First-principles data

formula, space group, case, method, volume [Å³ per atom]
CaNPtSi, "P4/nmm, No. 129", -, HISS+SOC, 15.7
Ag3Cd2BiO6, C2/m, -1% biaxial strain in the (010) plane, r2SCAN, 15.6